DFT results

| Crystal | Symmetry | Case | measured | Method | Remark | Result |
|---|---|---|---|---|---|---|
| Ti6GaSi | P-6m2 | - | - | DFT-PBEsol | - | electronic DOS in a window of about ±0.2 eV centered on the Fermi energy 0.745 states/eV per atom |
| Ti2Nb3Ru5 | P4/mmm | - | - | SOGGA | - | electronic DOS in a window of about ±0.2 eV centered on the Fermi energy 0.893 states/eV per atom |
| TiPt3 | Pmmn | in the unit cell of TiAu3 | - | WC | doubtful: the average over energy may be far from the value at the Fermi level itself, and can even change the other way | electronic DOS in a window of about ±0.2 eV centered on the Fermi energy 0.564 states/eV per atom |
| Ca2HfBiO6 | C2/m | - | - | DFT-r2SCAN | - | electronic DOS in a window of about ±0.2 eV centered on the Fermi energy 0.288 states/eV per atom |
| MnGaGe | P4/nmm | under biaxial strain of +2.4% in the (001) plane | unstrained MnGaGe (Cu2Sb type, P4/nmm): ordered moment = 1.66 μB (for Mn, M(I) site) | rSCAN | - | electronic DOS in a window of about ±0.2 eV centered on the Fermi energy 0.531 states/eV per atom; spin polarization P close to the Fermi level -22.20 %; largest single-site spin moment (m_max) 3.124 Bohr magnetons |
| Nb6GaSn | Pm-3 | in the unit cell of Nb6GaGe | - | DFT (LDA) | - | electronic DOS in a window of about ±0.2 eV centered on the Fermi energy 1.441 states/eV per atom |
| Ru4Pt | Immm | on the lattice of Ru4Ni | - | DFT (LDA) | - | electronic DOS in a window of about ±0.2 eV centered on the Fermi energy 0.813 states/eV per atom |
| PbS2 | P4/nmm | in the unit cell of NpS2 | - | AM05 | - | electronic DOS in a window of about ±0.2 eV centered on the Fermi energy 0.525 states/eV per atom |
| TaAl2 | Fddd | - | - | DFT-r2SCAN | - | electronic DOS in a window of about ±0.2 eV centered on the Fermi energy 0.893 states/eV per atom; energy relative to the P6422 phase -25.75 meV per atom |
| NbRu3 | I4/mmm | [001] axis strained uniaxially by -1.2% | - | DFT-HSE06 | - | electronic DOS in a window of about ±0.2 eV centered on the Fermi energy 0.704 states/eV per atom; mean Fermi velocity ⟨vF⟩ 6.313 10⁵ m/s |
| Fe3Sn2 | R-3m | - | ordered moment = 2.02 μB (rhombohedral, for Fe, 4.2 K) | mBEEF | - | electronic DOS in a window of about ±0.2 eV centered on the Fermi energy 0.425 states/eV per atom; spin polarization P close to the Fermi level -1.81 %; largest single-site spin moment (m_max) 2.390 Bohr magnetons |
| Au2AgSb | P4/mmm | - | - | SCAN | - | electronic DOS in a window of about ±0.2 eV centered on the Fermi energy 0.386 states/eV per atom |
| HfZrB2 | P4/mmm | in the unit cell of HfZrC2 | - | DFT (LDA) | - | electronic DOS in a window of about ±0.2 eV centered on the Fermi energy 0.511 states/eV per atom; mean Fermi velocity ⟨vF⟩ 6.973 10⁵ m/s |
| ZrMnGe | P-62m | in the unit cell of TaMnGe | - | DFT-PBEsol | - | electronic DOS in a window of about ±0.2 eV centered on the Fermi energy 0.896 states/eV per atom; spin polarization P close to the Fermi level -58.29 %; largest single-site spin moment (m_max) 1.068 Bohr magnetons |
| AgF2 | Immm | under biaxial strain of +1.5% in the (010) plane | - | HSE06+D3(BJ) | doubtful: the run may have ended in a false, metastable or unconverged electronic or spin state | electronic DOS in a window of about ±0.2 eV centered on the Fermi energy 0.150 states/eV per atom |
| TaVNi6 | Pmm2 | under biaxial strain of +3.6% in the (010) plane | - | DFT-PBEsol | - | electronic DOS in a window of about ±0.2 eV centered on the Fermi energy 0.769 states/eV per atom; energy relative to the unstrained structure 38.15 meV per atom; average in-plane stress (tensile positive) 14.43 GPa |